crystal & symmetry & case & functional & remark & result \\
\hline
bixbyite In₂O₃ & - & Zn-Al pair (Zn_In–Al_In), charge 0, spin 1/2, on the In site with 6 O at a mean 2.18 Å and the In site with 6 O at a mean 2.19 Å, about C1 symmetry, nucleus: In with 6 O at 2.13 to 2.35 Å, 2.35 Å from the atom with the most spin & r2SCAN on HSE06 geometries & a lower, rearranged state exists; the isotropic part lacks core polarization & Fermi contact hyperfine parameter a of ¹¹⁵In -40.4 MHz; anisotropic ¹¹⁵In hyperfine interaction constant b (A∥ = a + 2b) -2.21 MHz \\
the reaction CH3CH(CH3)OH* → CH3CH(CH2)OH* + H* on Ru(0001) precovered with 1.3 cod per nm² & - & 1.59 nm² cell, cod: 1,5-cyclooctadiene & harmonic transition-state theory on r2SCAN+rVV10//rev-vdW-DF2 & the same calculation in rev-vdW-DF2 missed its lab check on clean surfaces' barriers; any barrier to entering the layer is left out; may be too fast, as any rise to the separated fragments isn't counted & log10 of the reactive sticking probability at 300 °C, assuming no blocking by the layer -1.7 \\
aqueous conversion of [Ce(C10H12N2O8)(H2O)2] (distorted dodecahedral, singlet, ligand bound by 2 amine N and 4 carboxyl O) to [Ce(C10H12N2O8)(H2O)3] (tricapped trigonal prismatic, singlet, ligand bound by 2 amine N and 4 carboxyl O) & - & balanced by liquid water; ligand, in any protonation state: ethylenediaminetetraacetate & PBE0-D3(BJ)/SMD//B3LYP-D4 with no outer waters & not checked against measurements & standard Gibbs free energy change at 25 °C 40.7 kJ mol⁻¹ \\
a-In–Ga–Zn–O with cation ratio In:Ga:Zn = 2:1:3 & - & In atom (bonded to 5 O; 3.03 Å from the defect) at an O vacancy holding two H (charge +2; as one H on metal and a hydroxyl; the missing O was bonded to 3 In and 1 Zn; nearest metals In at 2.1 Å, In at 2.1 Å, Zn at 2.5 Å, In at 2.6 Å and Zn at 3.2 Å) & HSE06 on r2SCAN geometries & such values missed their lab check, which had only other elements; a learned potential made the glass; the sign means little, as η is near 1 & nuclear quadrupole interaction constant C_Q(¹¹⁵In) -184 MHz \\
monoclinic ZrO₂ & - & Os atom occupying a Zr lattice site (Os_Zr), charge -3, spin 1/2, about C1 symmetry, nucleus: Os with 4 O at 1.97 to 2.09 Å and 1 Zr at 2.64 Å, part of the defect and with the most spin & PBEsol on HSE06 geometries & transition-metal guests' couplings missed their lab check; this charge is never the stable one; much of the isotropic part may be the PAW potential's error; the PAW potential made test molecules' isotropic parts too large; the orbital term is left out, and may be large; the isotropic part lacks core polarization & ¹⁸⁹Os isotropic hyperfine coupling constant -169 MHz \\
sapphire (Al₂O₃) & - & Y-Cl pair (Y_Al–Cl_O), charge +2, spin 1/2, about C1 symmetry, nucleus: O with 4 Al at 1.87 to 2.01 Å, 2.47 Å from the atom with the most spin & DD-PBE0 on HSE06 geometries & - & Fermi contact hyperfine coupling a_iso of ¹⁷O -13.8 MHz; uniaxial hyperfine constant b of the oxygen-17 nucleus (A∥ = a + 2b) -13.9 MHz; local spin population from Voronoi analysis 0.076 electrons \\
cleavage of the Ge–O bond by H₃PO₄ in water for the Ge(OH)F₂-OSiH₃ cluster model of oxidized SiGe & - & microsolvated by 3 extra waters, 1 mol/L etchant, associative route & r2SCAN-D4/SMD//B3LYP-D4 & this method missed its lab check & Gibbs free energy of activation ΔG‡ at 25 °C for the greatest climb from the reactants or any previously reached minimum (whether or not on the path) 36.6 kJ mol⁻¹; log10 of the pseudo-first-order Eyring rate constant per bond in s⁻¹ at 25 °C and 1 mol/L etchant 6.4 \\
cubic BN & - & B vacancy defect (v_B), spin magnetic moments of 1 and 0 μB in charge states -2 and -3, respectively & HSE & the carrier changes its orbital on the way; such barriers missed their lab check, and real ones can be far lower & ΔE_b for electron capture, q = -2 (classical, from potential energy curves along the configuration coordinate) 1.11 eV; Marcus barrier for electron capture in charge state -2 1.44 eV \\
Ga monomer on bare InP(110) & - & - & transition-state theory on HSE06//r2SCAN+rVV10 with r2SCAN+rVV10's prefactor & the same calculation in r2SCAN+rVV10 missed its lab check on barriers & hopping rate per path in the second easiest direction at 25 °C 6.1e+06 s⁻¹; hopping rate per path in the second easiest direction at 100 °C 7.7e+07 s⁻¹; hopping rate per path in the second easiest direction at 250 °C 1.4e+09 s⁻¹; hopping rate per path in the second easiest direction at 400 °C 6.9e+09 s⁻¹ \\
a-InGaO (In:Ga = 2:1) & - & Ga atom (neighbours O at 1.88, 1.89, 1.90 and 2.00 Å; H at 1.77 Å; nearest metal In at 2.96 Å; 1.77 Å from the defect) at interstitial H (charge -1; as H on metal; nearest metals Ga at 1.8 Å, In at 1.9 Å, Ga at 2.5 Å, Ga at 2.9 Å and Ga at 3.1 Å) & r²SCAN & not checked against measurements; a learned potential made the glass; usually not the lowest form at this charge; without the cell's charged background, about 0.2 eV higher per unit of positive charge; with the core hole its sign may differ & initial-state Ga 1s core-level binding energy shift relative to the Ga average in the defect-free film -0.10 eV; initial-state contribution to the Ga 1s binding energy shift, referenced to the same atom with no defect present -0.06 eV \\
ZB GaAs & - & Mo in an interstitial position (Moᵢ), at the energy minimum of the migration path & r²SCAN & this method missed its lab check & diagonal component of the isotropic elastic dipole tensor, P_11 = P_22 = P_33 (charge state 0, positive for lattice expansion) 3.6 eV \\
NbN (niobium nitride) & P-6m2 & interstitial Ag (Agᵢ) diffusion & PBEsol on r2SCAN geometries & not checked against measurements; a lower, disordered structure isn't counted & in-plane migration barrier, (001) plane 1.47 eV; migration barrier in all three dimensions 2.16 eV; solution energy at the highest saddle point, relative to bulk Ag 14.80 eV \\
Mg/Mo co-doped tetragonal ZrO₂ (P42/nmc) with 6.25% Mg and 6.25% Mo on the cation sites & - & cell and ions relaxed to zero stress, single Zr₂₈Mg₂Mo₂O₆₄ SQS cell & LDA & the same calculation in r2SCAN+rVV10 missed its lab check & ΔE vs. Pca2_1 -1.2 meV per formula unit \\
reaction Ni(CH2CHCH2)(Cp)* → Ni(CH2CHCH2)* + (Cp)* on Si-terminated NiSi2(111) precovered with 7.8 Cl per nm² & - & simulation cell of 1.15 nm² in the surface plane & rev-vdW-DF2 & this method missed its lab check on clean surfaces' barriers; the surface itself rearranges; the layer rearranges into a higher form than its reference, and a lower one may exist; DFT didn't follow the whole path & activation energy from the adsorbed reactant 2.62 eV; E_TS − E(gas-phase reactant) 1.96 eV \\
reaction SiCH3* → CH3* + Si* on Co/Si-terminated CoSi(100) precovered with 6.8 N per nm² & - & simulation cell of 1.17 nm² in the surface plane & harmonic transition-state theory on rev-vdW-DF2 & this method missed its lab check on clean surfaces' barriers; the surface itself rearranges; the layer rearranges into a lower form than its reference; the layer has a lower arrangement that the search missed; counts from the reactant's rearranged layer; may include a further rebuilding of the surface & 200 °C forward rate constant, log10(k/s⁻¹) 1.3; 300 °C forward rate constant, log10(k/s⁻¹) 3.2; 400 °C forward rate constant, log10(k/s⁻¹) 4.6 \\
MoC (molybdenum carbide) & P-6m2 & Fe atom occupying a C lattice site (Fe_C) & r²SCAN & not checked against measurements & solution energy of Fe relative to bulk Fe and diamond 4.98 eV \\
surface reaction H₂O_ads → OH_ads + H_ads on Ir(211) with 14.6 × 10¹⁴ cm⁻² of preadsorbed F & - & simulation cell of 1.09 nm² in the surface plane & optB88-vdW//rev-vdW-DF2 & the same calculation in rev-vdW-DF2 missed its lab check on clean surfaces' barriers; the layer rearranges into a lower form than its reference; the layer rearranges into a higher form than its reference, and a lower one may exist; the layer has a lower arrangement that the search missed; the barrier may be too high, as the path starts above the reactants' lowest state & reverse barrier referenced to the products adsorbed separately 0.81 eV \\
bismuth-doped β-Ga₂O₃ (C2/m) at a doping level of 6.3×10²⁰ cm⁻³ (1.67% of the gallium sites) & - & dopants: neutral and periodic, site neighbors: 6 O, lattice: undoped r2SCAN, SOC: off & r²SCAN & not checked against measurements & computed band centre of the Bi s gap band above the VBM 1.24 eV; computed minimum energy of the Bi s in-gap band above the VBM 1.18 eV; computed top of the bismuth s level in the band gap relative to the valence band maximum 1.26 eV; degree of filling of the Bi s level within the gap 100 %; Bi-atom weight of the Bi s gap level 27 % \\
gaseous Sn(tBu)(NMe2)3 & - & name: (tert-butyl)tris(dimethylamido)tin & G0W0@ωB97X-D3(BJ)//ωB97X-D3(BJ) & - & binding energy of occupied level 1, counted from the highest, with levels of like energy grouped 7.7 eV \\
clean (0001) surface of hexagonal La₂O₃ & - & C atom (in C2H5S; bonded to 3 H and C) of reacted EtSH (split into C2H5S (on La) and H (on O)), surface coverage 0.83 nm⁻² & r2SCAN on r2SCAN+rVV10 geometries & other products may be lower & initial-state Bader charge of C (no core hole) 0.03 e \\
one tantalum atom incorporated on the tungsten sublattice of tetragonal WSi₂ at 5.1 Å below the silicon-terminated (112) face & - & - & rev-vdW-DF2 & - & distance from the tantalum atom to its nearest tungsten neighbor 3.22 Å \\
F migration from adsorbed ZrF₄ to adsorbed Al(N(CH₃)₂)3 to give Al(N(CH₃)₂)3F* + ZrF₃* on Al-terminated D023-ZrAl₃(110) & - & - & r2SCAN+rVV10//rev-vdW-DF2 & the same calculation in rev-vdW-DF2 missed its lab check & activation energy relative to the separately adsorbed reactants 1.70 eV \\
monolayer H-terminated Ge(110) (one H per top Ge atom) after adsorbing 0.7 HCl molecules per nm² & - & lateral cell area of 1.36 nm² & r2SCAN+rVV10 & a rebuilt layer, which a real surface needn't reach; this method missed its lab check on level shifts & ΔV_vac relative to the unmodified surface, referenced to the bulk-like potential in the slab interior 0.26 eV \\
Si₀.₅Ge₀.₅(100) with an Si-OH and an Ge-H end to every dimer, on alternate sides of the row & - & etch step (*GeH)(*Si)2Si(OH) + H2O(g) → (*Si)2Si(OH)2 + *GeH2 (H2O breaking the Si-Ge dimer bond), initial Si coordination: O at 1.66, Si at 2.35, Si at 2.37, Ge at 2.47 Å, lateral cell area 1.22 nm² & rev-vdW-DF2//r2SCAN+rVV10 & not checked against measurements; one random arrangement of the alloy & ΔE_ads before reaction (negative if bound) -0.58 eV; reaction energy from the separated reactants to the product -0.92 eV \\
a-GaZnO (Ga:Zn = 5:1) & - & Zn atom (with a share of the trapped electrons; neighbours O at 1.95, 2.05 and 2.06 Å; nearest metal Ga at 2.46 Å; 4.11 Å from the defect) at interstitial H (charge -1; as a hydroxyl; nearest metals Ga at 2.4 Å, Ga at 2.5 Å, Zn at 2.8 Å, Ga at 2.9 Å and Ga at 3.0 Å) & r2SCAN ΔSCF & not checked against measurements; a learned potential made the glass; metals trap two of the electrons; includes a lasting rearrangement of the glass; without the cell's charged background, about 0.2 eV higher per unit of positive charge & XPS chemical shift ΔE_b of the Zn 2p level relative to its mean in the defect-free film -0.18 eV \\
gas-phase abstraction Sc(Me-amd)Cp2 + H → Sc(CH3NC(CH2)NCH3)Cp2 + H2 & - & Me-amd: N,N'-dimethylacetamidinate & ωB97X-D3(BJ) & - & net atomic charge of Sc in the first product by Hirshfeld partitioning 0.42 e; new H-H bond length (product 2) 0.76 Å; MBO(H–H) for the new bond in product 2 1.00 \\
α-quartz SiO2(10-10) with 7.6 vicinal silanols per nm² & - & etch step (*O)SiF3 + HF(g) + H2O(g) → *OH + H2O(g) + SiF4(g) (HF breaking the last Si-O back bond, with H2O as the proton's relay; once the site has reacted with 2 HF), 1.31 nm² cell & HSE06-D3(BJ)//r2SCAN+rVV10 & not checked against measurements & coadsorption energy E_coads of both reactant molecules (negative = bound) -1.26 eV; ΔE (separated reactants → separated products) -0.16 eV; ΔE_rxn (separated reactants → separated products, best site found) -0.24 eV; reaction energy from separated reactants to adsorbed products -0.70 eV; product desorption energy (total for both gas molecules) 0.54 eV \\
wurtzite AlN & P6₃mc & Zn-Ca pair (Zn_Al–Ca_Al), charge -1, spin 1/2, about Cs symmetry, nucleus: Al with 4 N at 1.88 to 1.90 Å, 3.21 Å from the atom with the most spin & PBEsol on HSE06 geometries & the isotropic part lacks core polarization & ²⁷Al isotropic hyperfine coupling constant 0.87 MHz; b(²⁷Al) = (A_∥ − A_iso)/2 0.53 MHz \\
Cl_O in amorphous In-Ga-Zn-O (In:Ga:Zn = 1:1:2) & - & site: O, original neighbors: Zn 1.93 Å, Zn 2.01 Å, In 2.08 Å, Zn 2.11 Å & r²SCAN & a learned potential made the glass; not checked against measurements; one site in one model; one of its charges may have a lower form; in a larger cell the conduction band may take its electrons; the ion has left its site, so it's more like an interstitial near a neutral vacancy; includes a lasting rearrangement of the glass & charge-state transition level (1+/1−) under the CBM -0.62 eV \\
lone Pb adatom on an octahedrally coordinated (1T) HfS₂ monolayer & - & - & transition-state theory on HSE06//r2SCAN+rVV10 with r2SCAN+rVV10's prefactor & the same calculation in r2SCAN+rVV10 missed its lab check on barriers; the program warned about an electronic state; may depend on the cell and k-mesh & jump rate per path along the easiest diffusion direction at 25 °C 9.8e+06 s⁻¹; jump rate per path along the easiest diffusion direction at 100 °C 1.2e+08 s⁻¹; jump rate per path along the easiest diffusion direction at 250 °C 2.2e+09 s⁻¹; jump rate per path along the easiest diffusion direction at 400 °C 1.1e+10 s⁻¹ \\
Si(100)-(2×1), with one H on each dimer atom & - & band of the rock of CH3 bonded to C (mixed with the Hf-N stretch of N bonded to two C and Hf; rock of CH2 bonded to C and N; the lower in wavenumber of 2 such; one mode per cell) at the reacting site after the step Si-H* + Hf(NEt2)4 → Si-Hf(NEt2)3* + HNEt2, 1.2 nm² cell & r2SCAN+rVV10 & not checked against measurements; the product may have lower forms & IR band intensity per simulation cell (electric field along the surface normal) 0.0 km/mol \\
clean Nb(110) & - & ordered monolayer of the phosphonic acid C18H39O3P (R-PO(OH)2 → RPO3H* + ½ H2, R = octadecyl), grafting density 4.34 molecules/nm², 1 per simulation cell & r2SCAN+rVV10 on rev-vdW-DF2 geometries & this kind of calculation missed its lab check; such changes were mostly too negative & work function shift relative to the uncoated surface -2.49 eV \\